| compound | case | functional | remark | mean length of the stretching bonds [Å] |
|---|---|---|---|---|
| (101) surface of α-cristobalite SiO2 with 4.9 Q³ silanols/nm² | band of the antisymmetric N-C stretch of CH3 bonded to N (mixed with the rock of CH3 bonded to C; 2 modes per cell) at the reacting site after the step O-H* + Mo(NtBu)2(NMe2)2 → O-Mo(NtBu)2(NMe2)* + HNMe2, A_cell = 1.6 nm² | rev-vdW-DF2 | the product may have lower forms | 1.458 |